## nonpolar Pbcn phase of HfO2 with 12.5% of the cations replaced by Y, 6.25% by Ti and 3.12% of the O atoms removed for charge neutrality, stress-free, one quasi-random Hf26Y4Ti2O62 cell
r2SCAN+rVV10 results
mean Bader charge of Y: 2.27 e
mean Bader charge of Hf: 2.72 e
mean Bader charge of Ti: 2.33 e
mean Bader charge of O: -1.36 e

## tetragonal (P42/nmc) HfO2 with Y on 12.5% of the cation sites and compensating vacancies on 3.12% of the O sites, clamped to the polar phase's (001) plane at +2% biaxial strain, in its own lowest orientation, one quasi-random Hf28Y4O62 cell
r2SCAN+rVV10 results
remark: the tetragonal cell is distorted, and is tetragonal only on average
mean Bader charge of Y: 2.25 e
mean Bader charge of Hf: 2.72 e
mean Bader charge of O: -1.38 e

## polar orthorhombic (Pca21) Hf0.5Zr0.5O2 with Y on 12.5% of the cation sites and compensating vacancies on 3.12% of the O sites, clamped to the polar phase's (111) plane at 0% biaxial strain, in its own lowest orientation, one quasi-random Hf14Zr14Y4O62 cell
r2SCAN+rVV10 results
mean Bader charge of Y: 2.25 e
mean Bader charge of Hf: 2.72 e
mean Bader charge of Zr: 2.68 e
mean Bader charge of O: -1.37 e

## polar orthorhombic (Pca21) HfO2 with Y on 6.25% of the cation sites and compensating vacancies on 1.56% of the O sites, clamped to the polar phase's (001) plane at 0% biaxial strain, in its own lowest orientation, one quasi-random Hf30Y2O63 cell
r2SCAN+rVV10 results
mean Bader charge of Y: 2.24 e
mean Bader charge of Hf: 2.73 e
mean Bader charge of O: -1.37 e

## Hf0.5Zr0.5O2:Y,H (Pbcn, Y cation fraction 3.12%, H anion fraction 1.56%), stress-free, one quasi-random Zr16Hf15YO63H cell
r2SCAN+rVV10 results
mean Bader charge of Y: 2.24 e
mean Bader charge of Hf: 2.73 e
mean Bader charge of Zr: 2.70 e
mean Bader charge of O: -1.36 e
mean Bader charge of H: -0.66 e

## monoclinic (P21/c) HfO2 with Y on 3.12% of the cation sites and H on 1.56% of the anion sites, stress-free, one quasi-random Hf31YO63H cell
r2SCAN+rVV10 results
mean Bader charge of Y: 2.21 e
mean Bader charge of Hf: 2.72 e
mean Bader charge of O: -1.36 e
mean Bader charge of H: -0.64 e

## tetragonal ZrO2 (P42/nmc) whose cation sites are 3.12% Y and 3.12% Gd and whose O sites are 1.56% vacant for charge compensation, stress-free, one quasi-random Zr30YGdO63 cell
r2SCAN+rVV10 results
mean Bader charge of Y: 2.26 e
mean Bader charge of Zr: 2.69 e
mean Bader charge of Gd: 2.22 e
mean Bader charge of O: -1.35 e

## monoclinic (P21/c) ZrO2 with Y on 6.25% of cation sites and Cl on 3.12% of anion sites, stress-free, one quasi-random Zr30Y2O62Cl2 cell
r2SCAN+rVV10 results
mean Bader charge of Y: 2.24 e
mean Bader charge of Zr: 2.67 e
mean Bader charge of O: -1.34 e
mean Bader charge of Cl: -0.71 e